## bare C54-phase TiSi$_2$(001), reaction Ru(chd)(CO)3 → Ru(chd)(CO)2* + CO* (with further changes of bonds; Ru(chd)(CO)3 = tricarbonyl(1,3-cyclohexadiene)ruthenium), cell footprint 1.57 nm²
RPBE//r2SCAN+rVV10 results
remark: r2SCAN+rVV10 missed its lab check on barriers; other bonds change too; the slab has a lower form
TS energy relative to separated reactants: 0.17 eV

## bare Cu(111) slab, reaction [C2H2O2]H* + RuO4 → [C2H2O2]ORuO2(OH)* at a full inhibitor layer of acetic acid (bound by AcOH → C2H3O2* + ½ H2; 6.7 per nm²), cell footprint 1.48 nm²
optB88-vdW//r2SCAN+rVV10 results
remark: not checked against measurements; from a constrained structure, not a true saddle
TS energy relative to separated reactants: -0.47 eV

## hydroxylated m-ZrO$_2$($\bar{1}$11) with 4.5 × 10¹⁴ bridging OH/cm², reaction [C5H13O2Si]* + Ru(tmm)(CO)3 → [C5H13O2Si]Ru(tmm)(CO)2* + CO (Ru(tmm)(CO)3 = tricarbonyl(trimethylenemethane)ruthenium) at a full inhibitor layer of trimethoxy(propyl)silane (bound by Si(nPr)(OMe)3 + H* → SiC5H13O2* + CH4O; 2.3 per nm²), cell footprint 1.33 nm²
HSE06-D3(BJ)//r2SCAN+rVV10 results
remark: not checked against measurements; from a constrained structure, not a true saddle
TS energy relative to separated reactants: 4.09 eV
activation barrier from the adsorbed state: 4.67 eV

## bare W(110), reaction MoOF4 → MoF4* + O* at a full inhibitor layer of acetylacetone (enol) (bound by Hacac → C5H7O2* + ½ H2; 2.7 per nm²), 1.48 nm² cell
optB88-vdW//r2SCAN+rVV10 results
remark: not checked against measurements; from a constrained structure, not a true saddle
TS energy relative to separated reactants: 0.64 eV
increase in TS energy caused by the inhibitor, relative to the uninhibited surface, each at its best site: 4.27 eV

## low-density SiO$_2$ glass, reaction Si-O + HF → Si-F + H-O of one molecule with one Si-O bond, breaking one 1.62 Å bond, chosen for its low saddle-point energy, between an attacked Si with 4 O ligands and a leaving O linking 2 Si at an angle of 129°
PBE0-D3(BJ) on r2SCAN+rVV10 geometries results
remark: barely checked against measurements; the glass is a bond-switching model; probably about 0.2 eV too low, to judge by coupled cluster on molecules; the attacked bond doesn't fully break
E$_{TS}$ (vs. free gas + empty glass): 0.49 eV
energy barrier relative to the most stable pre-reaction complex at the bond: 0.81 eV

## amorphous HfO$_2$ with 6.7 OH per 100 Å² of surface, reaction O-H* + Hf(OtBu)4 → O-Hf(OtBu)3* + tBuOH (Hf(OtBu)4 = tetrakis(tert-butoxo)hafnium) at a full inhibitor layer of butanethiol (bound by BuSH + OH* → C4H9S* + H2O; 3.3 per nm²), cell footprint 1.19 nm²
rev-vdW-DF2//r2SCAN+rVV10 results
remark: not checked against measurements; a surface atom is drawn up, over an unknown barrier; an unconfirmed saddle; one patch of a glass that a learned potential made
TS energy relative to separated reactants: 0.83 eV
increase in TS energy caused by the inhibitor, relative to the uninhibited surface, each at its best site: 2.33 eV

## amorphous Al$_2$O$_3$ with 7.2 OH per 100 Å² of surface, reaction [C6H5O]* + MoCl5 → Cl* + [C6H5O]MoCl4 at a full inhibitor layer of phenol (bound by phenol + OH* → C6H5O* + H2O; 3.6 per nm²), cell footprint 1.11 nm²
r2SCAN+rVV10 results
remark: not checked against measurements; from a constrained structure, not a true saddle; one patch of a glass that a learned potential made; the constraint may raise the top; the products lie above the transition state; the slab has a lower form
TS energy relative to separated reactants: 0.17 eV

## a-Si$_3$N$_4$ slab terminated by NH$_2$ (4.3 nm⁻²) and NH (4.3 nm⁻²), reaction N-H* + Hf(NO3)4 → N-Hf(NO3)3* + HNO3 at a full inhibitor layer of acetylacetone (enol) (bound by Hacac + NH2* → C5H7O2* + NH3; 3.4 per nm²), cell footprint 1.16 nm²
optB88-vdW//r2SCAN+rVV10 results
remark: not checked against measurements; from a constrained structure, not a true saddle; its edge-sharing tetrahedra may be unusually reactive; one patch of a glass that a learned potential made; the slab has a lower form
TS energy relative to separated reactants: 3.57 eV
activation barrier from the adsorbed state: 5.26 eV
increase in TS energy caused by the inhibitor, relative to the uninhibited surface, each at its best site: 4.38 eV

## model native oxide of Cu: Cu$_2$O(100), bridging OH coverage 5.6 per nm², reaction O-H* + MoO2Br2 → O-MoOBr2(OH)*, cell footprint 1.43 nm²
r2SCAN+rVV10 results
remark: this method missed its lab check on barriers
TS energy relative to separated reactants: -0.32 eV

## bare Ru(0001), reaction Ru(C6H6)(chd) → C12H13Ru* + H* (by C-H scission; Ru(C6H6)(chd) = (benzene)(1,3-cyclohexadiene)ruthenium) at a full inhibitor layer of butanethiol (bound by BuSH → C4H9S* + ½ H2; 5.7 per nm²), 1.57 nm² cell
rev-vdW-DF2//r2SCAN+rVV10 results
remark: not checked against measurements; a surface atom is drawn up, over an unknown barrier; from a constrained structure, not a true saddle
TS energy relative to separated reactants: 7.12 eV
activation barrier from the adsorbed state: 7.60 eV
increase in TS energy caused by the inhibitor, relative to the uninhibited surface, each at its best site: 9.74 eV

## bare Pt(111), reaction Mo(PhEt)2 → C16H19Mo* + H* (by C-H scission; Mo(PhEt)2 = bis(ethylbenzene)molybdenum), 1.07 nm² cell
optB88-vdW//r2SCAN+rVV10 results
remark: r2SCAN+rVV10 missed its lab check on barriers; a structure isn't fully relaxed; crowded by its periodic images; its electronic state is in doubt
TS energy relative to separated reactants: -1.87 eV

## disordered RuO$_2$ adlayer on Ru(0001) with surface OH coverage of 3.8 per nm² (model of native RuOx on Ru), reaction [C2H3O2]* + Hf(NMe2)4 → NMe2* + [C2H3O2]Hf(NMe2)3* (Hf(NMe2)4 = tetrakis(dimethylamido)hafnium) at a full inhibitor layer of acetic acid (bound by AcOH + OH* → C2H3O2* + H2O; 3.8 per nm²), cell footprint 1.57 nm²
optB88-vdW//r2SCAN+rVV10 results
remark: not checked against measurements; from a constrained structure, not a true saddle; its electronic state is in doubt; one patch of a glass that a learned potential made; other bonds change too
TS energy relative to separated reactants: -1.27 eV